We ran r²SCAN+rVV10 on MnSeO4 (Ama2) and found that its magnetic moment per atom is 0.50 Bohr magnetons per atom. We ran DFT-LDA on the bismuth iron aluminum oxide BiFe2AlO6 (R3) (+2.4% [1-100]/[0001] shear strain) and found that its magnetic moment per atom is 0.00 Bohr magnetons per atom. We ran DFT (PBEsol) on the lead iron niobium oxide Pb2FeNbO6 (P4/mmm) ((100) in-plane biaxial strain of -0.75%) and found that its magnetic moment per atom is 0.32 Bohr magnetons per atom. When the Mn-Fe-Pt compound MnFe6Pt (P4/mmm) is calculated with DFT (PBE), the magnetic moment per atom is 2.26 Bohr magnetons per atom. As measured, Co (Fm-3m) has a saturation moment per atom of 1.7 μB (fcc, bulk phase value). We ran DFT (PBE) on Co (Fm-3m) and found that its magnetic moment per atom is 1.68 Bohr magnetons per atom. When the cesium nickel oxide Cs2NiO2 (I4/mmm) (keeping the Rb2NiO2 lattice) is calculated with LAK, the magnetic moment per atom is 0.40 Bohr magnetons per atom. When the Fe-Pt-Ni compound FePtNi6 (P4/mmm) (uniaxial strain ∥ [100]: +3%) is calculated with DFT (PBE), the magnetic moment per atom is 0.85 Bohr magnetons per atom. Experiment gives unstrained MnFeCoNi (fcc, Fm-3m) a saturation moment per atom of 0.19 μB (as-cast, not at 0 K). When the Mn-Fe-Co-Ni compound MnFeCoNi (Amm2) (keeping the MnFeCoPd lattice) is calculated with DFT (PBEsol), the magnetic moment per atom is 2.27 Bohr magnetons per atom. We ran LAK on CoMnAs2 (Pmn21) (at 16 GPa) (remark: doubtful) and found that its magnetic moment per atom is 0.31 Bohr magnetons per atom. When the vanadium niobium oxide VNbO4 (I-4m2) ((001) in-plane biaxial strain of +1%) is calculated with DFT-LDA, the magnetic moment per atom is 0.30 Bohr magnetons per atom. We ran DFT-LDA on the magnesium manganese oxide MgMnO2 (P4/mmm) (keeping the MgFeO2 lattice) and found that its magnetic moment per atom is 0.75 Bohr magnetons per atom. When Mn2Fe2PtNi3 (Amm2) (+1% uniaxial strain along [100]) is calculated with DFT (PBE), the magnetic moment per atom is 1.79 Bohr magnetons per atom.